First-principles data

[HSE06] rubidium barium neptunium telluride (Rb3Ba2NpTe6) (C2/m, no. 12): calculated least direct gap = 0.62 eV
[HSE06] CsRbK2V2O7 (C2/m): calculated least direct gap = 5.07 eV, calculated band gap with spin-orbit coupling = 5.06 eV
[HSE06] magnesium nickel fluoride (MgNi2F6) (P-31m, no. 162): calculated least direct gap = 6.40 eV
[GW (G0W0@r²SCAN)] strontium tantalum fluoride (SrTaF7) (P2_1/m, no. 11): calculated least direct gap = 10.18 eV, quasiparticle weight at valence top = 0.79, quasiparticle weight at conduction bottom = 0.84, calculated band gap with spin-orbit coupling = 10.05 eV, calculated least direct gap with spin-orbit coupling = 10.15 eV
[HSE06] C6H8Br2Cl4N4Pd (C2/c, no. 15): calculated least direct gap = 3.37 eV, calculated band gap with spin-orbit coupling = 3.24 eV
[HSE06] K2BiI5O15 (Aem2, no. 39): calculated least direct gap = 4.32 eV, calculated band gap with spin-orbit coupling = 3.94 eV, calculated least direct gap with spin-orbit coupling = 3.94 eV
[HSE06] NH4CsBr2 (I4_1/amd, no. 141): calculated least direct gap = 5.19 eV, calculated band gap with spin-orbit coupling = 5.04 eV, calculated least direct gap with spin-orbit coupling = 5.04 eV
[HSE06] calcium bismuth zinc oxide (Ca2BiZnO5) (Cmc2_1, no. 36): calculated least direct gap = 1.27 eV, calculated band gap with spin-orbit coupling = 0.90 eV
[HSE06] Na3BaSr2Bi3 intermetallic (Amm2, no. 38): calculated least direct gap = 0.89 eV, calculated band gap with spin-orbit coupling = 0.38 eV, calculated least direct gap with spin-orbit coupling = 0.38 eV
[r²SCAN] CsNH2 (P1, no. 1): calculated least direct gap = 2.47 eV
[r²SCAN+rVV10] CsTl3Te2 (Immm): calculated least direct gap = 1.03 eV, calculated band gap with spin-orbit coupling = 0.49 eV
[HSE06] La3ReO8 (Cmcm): calculated least direct gap = 3.23 eV, calculated band gap with spin-orbit coupling = 3.13 eV, calculated least direct gap with spin-orbit coupling = 3.13 eV